Calculated properties

[the study of a defect (r2SCAN, against HSE06's band edges)] Cu3Cd2Zn2Al3Te8Se2 (C2, no. 5), H interstitial defect: defect formation energy (DFE) with EF at the center of the band gap, under defect-favoring growth conditions = 1.76 eV
[the study of a defect (r2SCAN+rVV10, against HSE06's band edges, with one trapped carrier's self-interaction removed)] Li2ZnGaAlS5 (C2), P on S's site: defect formation energy (DFE) with EF at the center of the band gap, under defect-favoring growth conditions = 0.30 eV
[the study of a defect (r2SCAN, against HSE06's band edges)] SrCuMgGaS4 (P3_1, no. 144), P-for-S substitution: defect formation energy (DFE) with EF at the center of the band gap, under defect-favoring growth conditions = 1.28 eV
[the study of a defect (r2SCAN, against HSE06's band edges)] CsPd2Te3 (R-3m, no. 166), H interstitial defect: defect formation energy (DFE) with EF at the center of the band gap, under defect-favoring growth conditions = 1.47 eV